Q: What does r2SCAN on r2SCAN+rVV10 geometries give for a surface Cu atom (bonded to 9 Cu, and to Cl of the adsorbate; 0.2 Å above the adsorbate-free surface's top heavy atom; one of 2 alike) beside intact adsorbed ZnCl2 on uncovered (111) face of copper (adsorbed at an areal density of 1.14/nm²) (remark: at best metastable, as a reacted form is lower)?
A: The Cu Bader charge (ground state) is 0.15 e and the Cu Bader charge (core-hole state, incl. hole charge) is 0.65 e.

Task: estimate the r2SCAN meta-GGA result for copper interstitial in amorphous GeSe (in charge state +1, mean value across supercells) (remark: a learned potential made the glass).
Answer: Bader charge of Cu at the migration saddle point 0.39 e, total magnetisation at the diffusion saddle point 0 μB, nearest-neighbour distance of Cu at the migration saddle point 2.33 angstrom and glass strain energy at the top of the migration barrier 0.36 eV